First-principles data

## B4 Fe1 Pd3 [Pm]
PBEsol results
mean Pd-site bond distance (CN = 7): 2.345 Å